gas-phase reaction TaBr2I3 + HI → TaBrI4 + HBr by ωB97X-D3(BJ) → Ta-I distance (new bond, first product) 2.61 Å, MBO(Ta–I) for the new bond in the first product 1.26, net atomic charge of Ta in the first product by Hirshfeld partitioning 0.36 e, H-Br distance (new bond, second product) 1.42 Å, Mayer bond order of the new H-Br bond in the second product 0.99
H diffusion toward the bulk at the Si/Ti-terminated (131) face of TiSi2 in the C54 phase, axes a < b < c, the most weakly bound atom of an adsorbed layer of 9.5 H atoms/nm² (7 per cell), with the others left on the surface, from its most stable site on the surface to that up to 2.15 Å deep by RPBE on rescaled rev-vdW-DF2 geometries (remark: not checked against measurements) → overall activation energy (no ZPE) 0.93 eV
hexagonal Ti3SiC2 [P63/mmc, hexagonal], Sb(C) center by DFT (r2SCAN) (remark: not checked against measurements) → dissolution energy of Sb with bulk Sb and diamond as reference states 6.89 eV
F occupying the oxygen site in amorphous 10:1:1 In-Ga-Zn oxide, n-type limit (EF at the CBM), chemical potentials set by ½F2 and ½O2, original first shell of the O site: Zn at 2.03 Å, In at 2.13, 2.16 and 2.37 Å by HISS (remark: a learned potential made the glass; not checked against measurements; one site in one model; includes a lasting rearrangement of the glass) → E_f (q = +1) -1.13 eV
aqueous equilibrium [Pt(SO4)(H2O)3] + SO4²⁻ ⇌ [Pt(SO4)2(H2O)2]²⁻ + H2O, ligand, in any protonation state: sulfate by PBE0-D3(BJ)/SMD//B3LYP-D4 with no outer waters (remark: the same calculation in ωB97M-V/SMD missed its lab check; the method's mean absolute error on like measurements is 10.0 log units) → base-10 logarithm of the binding constant K at 25 °C 11.4
a Ge vacancy near the interface of HfO2/SiO2 on Si0.75Ge0.25(001) strained to Si, 1.7 Å into the Si0.75Ge0.25 from interface 4, the lower (001) face of Si0.75Ge0.25 against SiO2, at a site bonded to 4 Si by hybrid DFT (HSE06) (remark: one site in one model; one charge is only metastable; the defect moves or rebonds away from this site; includes a wider rearrangement of the stack; its rebonding leaves an atom further out short of a bond; not converged with the cell's size; this method missed its lab check) → defect transition level (+2/0) above EV of Si0.75Ge0.25 -0.64 eV, trap depth below the Si0.75Ge0.25 conduction band edge, +2/0 transition 1.56 eV, Fermi level above the amorphous HfO2 VBM at which charge states +2 and 0 have equal formation energy 2.86 eV, EC − Et (+2/0, a-HfO2) 2.70 eV, Fermi level above the amorphous SiO2 VBM at which charge states +2 and 0 have equal formation energy 3.42 eV, EC − Et (+2/0, a-SiO2) 4.05 eV
quartz (SiO2) [P3221, trigonal], Cd(Si) center, charge -1, spin 1/2, about C1 symmetry, nucleus: Si with 4 O at 1.57 to 1.64 Å, 4.13 Å from the atom with the most spin by r2SCAN on HSE06 geometries (remark: the isotropic part lacks core polarization) → isotropic hyperfine constant a(²⁹Si) 5.27 MHz, axial component b of the ²⁹Si hyperfine tensor (A∥ = a + 2b) -0.42 MHz
KTaO3 perovskite, (110) film at +2% biaxial strain, space group Cmm2 by DFT (PBEsol) (remark: not checked against measurements) → strain energy relative to the unstrained cell 49.4 meV per formula unit, ⟨σ∥⟩ (tension positive) 5.7 GPa
HfO2 [Pca21], Sc on Hf's site, charge +1, spin 1, about C1 symmetry, nucleus: O with 3 Hf at 2.06 to 2.16 Å, 2.67 Å from the atom with the most spin by hybrid DFT (HSE06) (remark: a lower, rearranged state exists; the electron may be partly the host's own) → Np↑ − Np↓ in the atom's PAW sphere 0.037 electrons
GaAs (F-43m) with Hg replacing 1.56% of the Ga atoms (3.4×10²⁰ cm⁻³), neutral dopants arranged periodically, fixed undoped r2SCAN cell, without spin-orbit interaction by LAK on r2SCAN geometries (remark: the same calculation in HSE06 missed its lab check) → shift of the absorption onset to higher energy on adding as many holes to the rigid bands of the undoped host 0.281 eV, plasma effective mass of holes (undoped host, rigid bands, same carrier density) 0.410 m_e, unscreened plasma frequency ħω_p (rigid-band model of the undoped host, same hole density) 1.07 eV
initially bare ZrN(100) after replacing 4.8 N per nm² with O, simulation cell with a 0.84 nm² cross-section parallel to the surface by r2SCAN+rVV10 → Q_Bader (mean, before modification) of surface Zr that ends up bonded to 2 added O 1.99 e, post-modification mean Bader charge of surface Zr bound to 2 added O 1.82 e, initial mean bond distance to back-bonded N neighbors, intact bonds, for surface Zr that takes up 2 added O 2.251 Å, mean d(Zr–N) of intact back bonds, post-modification, surface Zr with 2 added O 2.208 Å
amorphous In-Ga-Zn-O (In:Ga:Zn = 1:2:1), O atom (bonded to 2 Ga and 1 Zn; 3.68 Å from the defect) at an O vacancy holding two H (charge +2; as one H on metal and a hydroxyl; the missing O was bonded to 2 Ga and 1 Zn; nearest metals Ga at 1.6 Å, Zn at 2.7 Å, Ga at 2.8 Å, Ga at 2.8 Å and Ga at 3.1 Å) by DFT (r2SCAN) (remark: such values missed their lab check; a learned potential made the glass) → ¹⁷O QCC (C_Q) 5.03 MHz, quadrupolar asymmetry parameter ηQ 0.65